hydrogenated amorphous silicon carbonitride (a-SiCN:H, 39 at.% H, Si36N22C28H54 cell), reaction Si-H + H2S → Si-SH + H2 of one molecule with one Si-H bond, one site selected for low TS energy, d(Si–H) = 1.5 Å, attacked Si with 2 H, 1 N and 1 C neighbors, leaving H with 1 Si by r2SCAN on r2SCAN+rVV10 geometries (remark: the same calculation in r2SCAN+rVV10 missed its lab check on reaction energies; the glass is a bond-switching model) -> E(reacted glass) + E(gas-phase by-product) − E(pristine glass) − E(gas-phase reactant) -0.37 eV
intermediate of the gas-phase ligand exchange Ir(CH2CHCHCH2)Cp + AlH3 → IrH(CH2CHCHCH2) + AlH2Cp, singlet, both breaking and forming bonds present by ωB97X-D3(BJ) -> Al-C bond distance (bond that forms during the reaction) 2.01 Å, Mayer bond order of the Al–C bond formed in the reaction 1.09
Y-doped InGaZnO4 (R3m, 25% of Ga sites substituted, 3.1×10²¹ cm⁻³), crystal with separate Ga and Zn layers, neutral dopants in a periodic supercell, undoped r2SCAN lattice parameters, without SOC by HSE06 on r2SCAN geometries (remark: not checked against measurements) -> number of free charge carriers in the host bands per impurity atom 0.00, computed host E_g without dopants 2.996 eV, computed HOMO–LUMO gap of the doped supercell over the sampled k-points 3.160 eV
first transition state in the aqueous cleavage of the Si-O bond of Si(OH)3-OH by HF2⁻, 1 further explicit water, etchant at 1 mol/L, associative path; at this point: Si-F forms by ωB97M-V/SMD//B3LYP-D4 -> Wiberg bond index of the Si–O bond to the leaving group 0.63, IAO net charge q(Si) of the central atom 1.91 e, IAO partial charge of the leaving oxygen atom -0.91 e, Si-F Wiberg bond order (forming bond) 0.25
CH3NH adsorbate on the silicon-terminated (111) face of TiSi2 in the C54 structure by RPBE//rev-vdW-DF2 (remark: the same calculation in rev-vdW-DF2 missed its lab check) -> formation energy taking CH4(g), NH3(g) and H2(g) as reference states 0.85 eV
gas-phase dissociation ScCl2(NHMe) → ScCl2 + NHMe by PBE0-D3(BJ)//ωB97X-D3(BJ) (remark: not checked against measurements) -> bond dissociation energy (BDE) at 0 K 4.09 eV
the gas-phase ion-pair formation e⁻ + MoCl3(OEt) → MoCl3⁻ + OEt⁺ (rearranged) + e⁻ by B2GP-PLYP-D3(BJ)//ωB97X-D3(BJ) (remark: not checked against measurements) -> minimum energy thermochemically required for the reaction at 0 K 7.38 eV
electron-impact fragmentation of RuF3(OH) gas into the positive ion RuF3⁺ and the negative ion OH⁻ by ωB97M-V//ωB97X-D3(BJ) (remark: not checked against measurements; a ground state's spin is unsure) -> minimum energy thermochemically required for the reaction at 0 K 11.53 eV
4H-SiC(0001):H (1 H per top Si), etch step (*C)3SiH + HF(g) → (*C)3SiF + H2(g) (HF replacing H), 0.98 nm² surface cell by transition-state theory on r2SCAN+rVV10 (remark: this method missed its lab check on barriers; on the hexagonally stacked one of this polytype's two terraces) -> log₁₀[r(1 Torr, 25 °C)/s⁻¹] for reaction from the gas phase (r per free site) -18.8, log₁₀[r(1 Torr, 250 °C)/s⁻¹] for reaction from the gas phase (r per free site) -9.3, log₁₀[r(1 Torr, 600 °C)/s⁻¹] for reaction from the gas phase (r per free site) -4.2, log10 of the elementary-step rate constant in s⁻¹ from the adsorbed state at T = 25 °C -12.0
the reaction Al(CH3CH(CH2)CH3)Cl* → AlCl* + CH3CH(CH2)CH3* on Al/Ir-terminated IrAl(110) by harmonic transition-state theory on optB88-vdW//rev-vdW-DF2 (remark: the same calculation in rev-vdW-DF2 missed its lab check on barriers) -> decadic logarithm of the forward rate coefficient in s⁻¹ at 200 °C 6.0, decadic logarithm of the forward rate coefficient in s⁻¹ at 300 °C 7.0, decadic logarithm of the forward rate coefficient in s⁻¹ at 400 °C 7.8, log10 k_b (s⁻¹ per site, unit coverages) at 300 °C 6.2
the reaction cyclo[C(CH2CH3)(SiCl3)CHCHCHCH]* → (EtCp)* + SiCl3* on Si-terminated NiSi2(111) by optB88-vdW//rev-vdW-DF2 (remark: not checked against measurements) -> reaction energy with each species adsorbed separately -0.90 eV
bixbyite In2O3 (Ia-3), P on O's site, charge +1, P relaxed off the site by DFT (PBEsol) -> interatomic distance between P and the 4th nearest of the indium atoms neighboring it or its starting position 3.27 Å, k_stretch(P–In) for the 4th closest In to P among those adjacent to it or to its initial site 0.3 eV/Å²